Simulation summary

Within r2SCAN+rVV10, averaged at 300 K, Ca2Ga2O2Se3 [P-3m1] is found to have an average hole effective mass of 1.22 m0.
Within r2SCAN meta-GGA, Si₃P₂ [Imma] is found to have a net spin moment of 0.0 Bohr magnetons per atom.
CsSn2Br5 [Ima2] was studied in r2SCAN meta-GGA, where its r2SCAN electronic dielectric constant equals 4.41.
Within phonons alone in r2SCAN, at 300 K, Zn₂Pt₄Si [P4/mmm] is found to have an electronic mean free path ℓ at T = 300 K calculated with r²SCAN of 25.2 nm.
Within r2SCAN+rVV10, InTeI [Pmmn] (remark: without LO-TO splitting) is found to have a highest phonon wavenumber at q = 0 (without LO–TO splitting) of 164 cm-1.
CsPd5BiS2 [P4/mmm] was studied in r2SCAN+rVV10, where its mean atomic volume equals 20 Å³ per atom.
Hg₂PbI₆ [P1] was studied in HSE06 hybrid DFT, where its computed min. direct gap equals 2.53 eV.
cubic perovskite NbSrO₃ [Pm3̄m] was studied in r2SCAN, from the Fermi surface, where its direction-averaged plasma frequency equals 4.83 eV.
LiTlSe [P4/nmm] was studied in r2SCAN, with polar phonons by Feynman's polaron, where its hole large-polaron effective mass equals 1.856 m0.
Cs₂O [P3̄m1] was studied in r2SCAN+rVV10, where its conduction-band density of states effective mass equals 0.39 m0, its m*_e along the lightest axis equals 0.38 m0, its electron effective mass in the heaviest direction equals 0.43 m0, its energy separation to the next conduction band at the CBM equals 2.24 eV, its hole DOS mass equals 5.64 m0 and its lowest hole effective mass in any crystal direction equals 1.30 m0.
Within HSE06 hybrid DFT, BiPb₂O₂ [P2₁/c] is found to have a computed bandgap energy of 1.1 eV.
Ti₃C₂O [P6₃/mmc] was studied in r2SCAN meta-GGA, where its net spin moment equals 0.0 Bohr magnetons per atom.
Within r2SCAN meta-GGA, NiCN2 [P63/mmc] is found to have a heat of formation of 0.0 eV/atom.
TlGeI₂Cl [Pm] was studied in HSE06 hybrid DFT, where its computed min. direct gap equals 2.48 eV.
Within r2SCAN+rVV10, BaCs₂Cl₄ [I4̄2d] is found to have a mean atomic volume of 34 Å³ per atom.
Ba2PtCu [P63/mmc] (wavelength: 633, thickness: 10) was studied in GGA-PBEsol, where its C* (CIE L*C*h) equals 6, its fraction of incident solar radiation absorbed by a flat surface equals 53 %, its daylight transmission through a film of thickness 10 nm equals 42 % and its energy width of the hyperbolic regime equals 0.00 eV.
GaPSeS₃ [P2₁/c] was studied in r2SCAN+rVV10, averaged at 300 K, where its average hole effective mass equals 1.37 m0.
MoNa₃O₃F₃ [R3] was studied in r2SCAN meta-GGA, where its r2SCAN electronic dielectric constant equals 2.44.
Within an optimally tuned hybrid (PBE-based, with a spin-orbit correction), wolframite-type TaScO₄ is found to have a computed difference between the minimum direct gap and the fundamental gap with the optimally tuned hybrid functional of 0.00 eV.
Within r2SCAN+rVV10, CdTl₂GeTe₄ [I4̄2m] is found to have a net spin moment of 0.0 Bohr magnetons per atom.
Within r2SCAN meta-GGA, Pd₂MgK₂ [P1̄] is found to have a mean atomic volume of 40 Å³ per atom.
DyRh2Sn [I4/mmm] was studied in PBEsol, Reuss's bound at 300 K, where its B_R (300 K, PBEsol) equals 149.2 GPa.
Within r2SCAN meta-GGA, cubic PbCsCl₃ [Pm3̄m] is found to have a net spin moment of 0.0 Bohr magnetons per atom.
AlIr₂Li₅Si₂ [R3m] was studied in r2SCAN meta-GGA, where its heat of formation equals -0.5 eV/atom.
alpha-MoB2 [P6/mmm] was studied in time-dependent LDA, where its energy of the dominant peak in the electron energy-loss spectrum from time-dependent DFT equals 26.3 eV.
Cu2Te2I [Immm] was studied in r2SCAN+rVV10, where its mean atomic volume equals 26 Å³ per atom.
K₂Cd(SeO₄)₂·2H₂O [P1̄] was studied in HSE06 hybrid DFT, where its computed min. direct gap equals 5.40 eV.
Tl₂BrF [R3̄m] was studied in rev-vdW-DF2, where its heat of formation equals -1.3 eV/atom.
Within r2SCAN meta-GGA, AuLuSi [P6̄m2] is found to have a heat of formation of -0.8 eV/atom.
calcite-type InBO₃ was studied in B3LYP, where its computed min. direct gap equals 5.21 eV and its calculated density equals 5.36 g/cc.
Within r2SCAN meta-GGA, NbNaTeS [R3m] (temperature: 300) is found to have a lattice thermal conductivity along the most conductive direction at 300 K (BTE, r2SCAN) of 9.90 W/m-K, a lowest directional κ_L at 300 K (r2SCAN) of 2.51 W/m-K, a r2SCAN anisotropy ratio (max/min) of the lattice thermal conductivity κ_L at 300 K of 4.0, a r2SCAN-BTE orientationally averaged lattice thermal conductivity at 300 K in the isotopically pure limit of 7.67 W/m-K, a mean fractional phonon linewidth ⟨Γ/ω⟩ at T = 300 K from r²SCAN of 1.1 % and a proportion of κ_L due to wave-like phonon tunnelling at 300 K (Boltzmann equation, r2SCAN) of 1 %.
Within r2SCAN meta-GGA, Pt₂Mg₂LiSb₂ [P4̄m2] is found to have an electrical resistivity of a square nanowire 8 nm wide at 300 K (r2SCAN) of 39.3 uOhm cm.